DFT results

Q: What does r²SCAN give for the (111) surface of Na2HfTe3 (C2/m)?
A: The E_surf is 0.36 J m-2.

Task: estimate the r2SCAN+rVV10 result for the (210) surface of BiAl2Se4 (P4/nnc).
Answer: E_surf 0.43 J m-2

Q: What does Boltzmann equation in r2SCAN+U give for SrCo2(AsO4)2 (P-1) (remark: without scattering by spins)?
A: The lattice thermal conductivity anisotropy κ_max/κ_min at 300 K (r2SCAN+U, BTE) is 1.37, the κ_lat along the lowest-conductivity axis (T = 300 K, BTE, r²SCAN+U) is 1.18 W m⁻¹ K⁻¹ and the average κ_lat (r2SCAN+U, 300 K) is 1.30 W m⁻¹ K⁻¹.

Task: estimate the r2SCAN+U result for SrCu3O4 (Pm-3n).
Answer: r²SCAN+U fraction of the positive part of CTE(300 K) compensated by modes with γ_i < 0 0.00 %, r2SCAN+U full-QHA orientation-averaged linear expansion coefficient α_L(300 K) 10.0 10⁻⁶/K and r2SCAN+U thermoelastic relaxation strength Δ at 300 K 12.53 parts per thousand

Q: What does r2SCAN+U give for ScV2O4 (I4_1/amd)?
A: The shear elastic modulus is 51 GPa and the elastic modulus is 140 GPa.

Task: estimate the r²SCAN result for SrFeTeO6 (C2) (remark: without LO-TO splitting).
Answer: ω_max(Γ) 718 1/cm

Q: What does r²SCAN give for the (10-10) surface of Sc4SnN3 (P6_3/mmc)?
A: The work function is 2.95 eV.

Q: What does r²SCAN give for the (110) surface of Ga4GeSb2Se (I-4)?
A: The E_surf is 0.63 J m-2.

Task: estimate the r²SCAN result for V7W (Im-3m).
Answer: energy width of the hyperbolic regime 0.00 eV, chroma in the L*a*b* color space 3, L* colour parameter 78, a* (+ red, − green) -2, colour coordinate b* 2 and smallest principal value of ħω_p 5.20 eV

Task: estimate the r2SCAN+rVV10 result for Cs2NaAsBr6 (Fm-3m).
Answer: volume per atom 33.2 Å³ per atom

Q: What does r2SCAN+U give for FeCr(PO4)2 (P2_1/m)?
A: The net spin moment is 0.00 μ_B/atom.

Q: What does r²SCAN give for the (21-30) surface of Zr4CuAl (P-6m2)?
A: The E_surf is 1.79 J m-2.

Q: What does HSE06+D3 give for Rb2Sb4S7 (P-1)?
A: The calculated lowest direct bandgap is 2.70 eV, the calculated E_g (with SOC) is 2.66 eV, the mass density is 3.94 g/cm³ and the energy relative to the most stable decomposition products is 18 meV atom⁻¹.

Task: estimate the r²SCAN result for B20 MnGe.
Answer: shear elastic modulus 57 GPa and elastic modulus 138 GPa

Q: What does Boltzmann equation in r2SCAN give for Ba3Cr2S6 (R-3c) (remark: without scattering by spins)?
A: The κ_ph anisotropy (most conductive over least conductive direction) at T = 300 K in r2SCAN is 1.64, the lattice thermal conductivity along the least conductive direction at 300 K (r2SCAN) is 1.77 W m⁻¹ K⁻¹ and the r2SCAN BTE lattice thermal conductivity at 300 K, averaged over x, y and z is 2.15 W m⁻¹ K⁻¹.

Q: What does r2SCAN+rVV10 give for BaTi2O5 (C2)?
A: The ΔH_f is -3.45 eV per atom.

Task: estimate the r²SCAN result for the (110) surface of NiIrSi (F-43m) (no spin).
Answer: E_surf 2.24 J m-2

Task: estimate the Boltzmann equation in r2SCAN result for AgCuHgSiSe4 (I-4).
Answer: wave-like tunneling fraction of the lattice thermal conductivity at 300 K from the Boltzmann transport equation with r2SCAN 16.32 %, ratio of maximum to minimum directional lattice thermal conductivity at 300 K from the Boltzmann transport equation with the r2SCAN functional 1.20, lowest directional κ_L at 300 K (r2SCAN, phonon BTE) 0.58 W m⁻¹ K⁻¹, r2SCAN Boltzmann-equation mean phonon linewidth relative to frequency at 300 K 5.30 % and r2SCAN BTE lattice thermal conductivity at 300 K, averaged over x, y and z 0.65 W m⁻¹ K⁻¹

Q: What does r2SCAN+rVV10 give for Sc3Te2S2 (C2/m)?
A: The plasma frequency along the a axis is 2.27 eV, the ħω_p,b is 3.62 eV, the plasma frequency along the c axis is 2.48 eV and the plasma frequency maximized over polarization directions is 3.62 eV.

Task: estimate the r2SCAN+rVV10 result for InSiS3 (P-31m).
Answer: lattice thermal conductivity κ_a at 300 K from r2SCAN BTE calculations 6.88 W m⁻¹ K⁻¹, lattice thermal cond. κ_latt ∥ b (T = 300 K, r2SCAN, Boltzmann eq.) 6.88 W m⁻¹ K⁻¹, κ_L along c at 300 K (r2SCAN-BTE) 2.13 W m⁻¹ K⁻¹, phonon mean-free-path at a normalised accumulated thermal conductivity of 0.5 at 300 K (Peierls–Boltzmann equation, r²SCAN) 93.2 nm, isotope-pure κ_ph at T = 300 K, averaged over directions (BTE, r2SCAN) 5.33 W m⁻¹ K⁻¹ and four-phonon contribution to the total scattering rate of heat-carrying phonons at 300 K (BTE, r2SCAN) 6.0 %

Q: What does r²SCAN give for Li3AgGa (P2_1/m)?
A: The net spin moment is 0.00 μ_B/atom.

Task: estimate the r²SCAN result for cubic spinel CdIn2O4 (temperature: 300).
Answer: κ_L along c at 300 K (r2SCAN-BTE) 16.56 W m⁻¹ K⁻¹

Q: What does r2SCAN+rVV10 give for Cs(H2SeO3)(HSeO3) (P1)?
A: The bulk modulus B_0 is 23 GPa.

Task: estimate the r²SCAN result for CrAlB (Cmcm).
Answer: ΔH_f -0.33 eV per atom